First-principles data

K4Ag3SnF14 (space group R-3m); r²SCAN; net moment per magnetic atom from an unconstrained noncollinear calculation 0.00 μ_B
Rh$_{4}$Ga$_{2}$FeMnO$_{12}$ (space group P1); r2SCAN+U; net moment per magnetic atom from an unconstrained noncollinear calculation 0.50 μ_B
Cu$_{3}$CaO$_{4}$ (space group Pm-3n); r2SCAN+U; net moment per magnetic atom from an unconstrained noncollinear calculation 0.00 μ_B
MnCo$_{2}$ZnO$_{4}$ (space group I-42m); r2SCAN+U; net moment per magnetic atom from an unconstrained noncollinear calculation 0.33 μ_B
WO$_{2}$ (space group Pmna); r2SCAN+U; net moment per magnetic atom from an unconstrained noncollinear calculation 0.00 μ_B
Cu$_{2}$Pb$_{2}$O$_{7}$ (space group Fd-3m); r2SCAN+U; net moment per magnetic atom from an unconstrained noncollinear calculation 0.00 μ_B
MoKO$_{2}$ (space group R-3m); r2SCAN+U; net moment per magnetic atom from an unconstrained noncollinear calculation 0.00 μ_B
β'-Mo$_{9}$O$_{26}$; r2SCAN+U; net moment per magnetic atom from an unconstrained noncollinear calculation 0.00 μ_B